Calculated properties

Compound & Space group & System & Theory & Remark & Result \\
\hline
AuTi$_2$Zr$_2$ & Cmmm, No. 65 & - & LDA & - & density of states within about 0.2 eV of the Fermi energy 1.150 states/eV per atom \\
delta-Al$_3$Pd$_2$ & P$\bar{3}$m1, No. 164 & +1% uniaxial deformation along [1$\bar{1}$00] & rSCAN & - & density of states within about 0.2 eV of the Fermi energy 0.216 states/eV per atom \\
Sn$_3$AlAg$_2$Ca$_2$ & Cm, No. 8 & external pressure of 0.5 GPa & HSE06 & - & density of states within about 0.2 eV of the Fermi energy 0.327 states/eV per atom \\
ZnCu$_3$Ni$_4$ & I4/mmm, No. 139 & -2.4% equibiaxial strain in (100), other strain components zero & PBEsol & doubtful: the average over energy may be far from the value at the Fermi level itself, and can even change the other way & density of states within about 0.2 eV of the Fermi energy 1.088 states/eV per atom \\
Mg2Ir2Ga3 & C2/m & +2.4% biaxial strain in the (001) plane, other dimensions held & LDA & - & density of states within about 0.2 eV of the Fermi energy 0.389 states/eV per atom \\
MoRh4Cu & I422 & - & WC & - & density of states within about 0.2 eV of the Fermi energy 1.180 states/eV per atom \\
Zr$_4$SiN$_5$ & R$\bar{3}$m, No. 166 & - & PBEsol & doubtful & density of states within about 0.2 eV of the Fermi energy 0.363 states/eV per atom \\
CoTi$_6$S$_2$ & P$\bar{6}$2m, No. 189 & +5.4% shear, axes [0001] and [1$\bar{1}$00] & PBEsol & - & density of states within about 0.2 eV of the Fermi energy 0.688 states/eV per atom; strain energy 12.69 meV per atom; stress in shear 5.356 GPa \\
SrZn6 & P4/mmm & - & PBEsol & - & density of states within about 0.2 eV of the Fermi energy 0.489 states/eV per atom \\
AlAg$_4$Ca$_5$ & P4/mmm, No. 123 & - & HSE06 & doubtful & density of states within about 0.2 eV of the Fermi energy 0.558 states/eV per atom \\
Lu$_3$O & P6$_3$/mcm, No. 193 & ε$_{biax}$ = +1.6% in the (10$\bar{1}$0) plane & PBEsol & - & density of states within about 0.2 eV of the Fermi energy 0.915 states/eV per atom; strain energy 4.718 meV per atom; mean in-plane stress (negative in compression) 2.282 GPa \\
MoV$_2$Te$_6$ & C2/m, No. 12 & +1.5% uniaxial deformation along [100] & r²SCAN+D3(BJ) & - & density of states within about 0.2 eV of the Fermi energy 0.347 states/eV per atom \\
Rh$_5$Nb & Cmmm, No. 65 & - & r²SCAN-L & - & density of states within about 0.2 eV of the Fermi energy 0.821 states/eV per atom \\
tungsten diarsenide & C2/m, No. 12 & - & LDA & - & density of states within about 0.2 eV of the Fermi energy 0.399 states/eV per atom \\
ScAsTe & P4/nmm, No. 129 & - & LDA & - & density of states within about 0.2 eV of the Fermi energy 0.363 states/eV per atom; polycrystalline shear modulus in the Voigt-Reuss-Hill approximation 46.40 GPa; modulus of elasticity (Hill average) 117.6 GPa; single-crystal elastic constant C11 149.8 GPa; single-crystal elastic constant C12 74.39 GPa; single-crystal elastic constant C13 46.50 GPa \\
ScYTe & P4/nmm, No. 129 & - & r2SCAN & - & density of states within about 0.2 eV of the Fermi energy 0.884 states/eV per atom; polycrystalline shear modulus in the Voigt-Reuss-Hill approximation 38.21 GPa; modulus of elasticity (Hill average) 97.36 GPa; single-crystal elastic constant C11 105.5 GPa; single-crystal elastic constant C12 61.42 GPa; single-crystal elastic constant C13 48.85 GPa \\
In$_3$Ni$_2$Co & P4/mmm, No. 123 & - & r2SCAN & - & density of states within about 0.2 eV of the Fermi energy 0.440 states/eV per atom; electron spin polarization in an energy window around E$_F$ -22.79 %; polycrystalline shear modulus in the Voigt-Reuss-Hill approximation 51.57 GPa; modulus of elasticity (Hill average) 136.1 GPa; single-crystal elastic constant C11 161.6 GPa; single-crystal elastic constant C12 111.9 GPa \\
ReHf$_2$S$_3$Se$_3$ & Cm, No. 8 & ε$_{biax}$ = +0.5% in the (001) plane & HSE06+D3(BJ) & - & density of states within about 0.2 eV of the Fermi energy 0.107 states/eV per atom; strain energy 0.376 meV per atom; mean in-plane stress (negative in compression) 0.599 GPa \\
In$_2$Zr$_2$C & R$\bar{3}$m, No. 166 & - & PBEsol & - & density of states within about 0.2 eV of the Fermi energy 0.463 states/eV per atom \\
In$_2$Au$_6$Ag & C2/m, No. 12 & - & HSE06 & - & density of states within about 0.2 eV of the Fermi energy 0.244 states/eV per atom \\
Al$_5$Ni$_2$RuCo$_2$ & P4mm, No. 99 & - & AM05+SOC & - & density of states within about 0.2 eV of the Fermi energy 0.480 states/eV per atom; maximum local spin moment 0.258 Bohr magnetons; maximum absolute site-resolved orbital moment m$_{orb}$ 0.016 Bohr magnetons \\
V3Si4Ge2 & C2 & - & rSCAN & - & density of states within about 0.2 eV of the Fermi energy 0.545 states/eV per atom \\
Rh2Cu2Zn & R-3m & - & r2SCAN & - & density of states within about 0.2 eV of the Fermi energy 0.774 states/eV per atom \\
Zn$_5$Zr$_4$Hf & P4/mmm, No. 123 & +1.6% uniaxial deformation along [100] & LDA & - & density of states within about 0.2 eV of the Fermi energy 0.306 states/eV per atom \\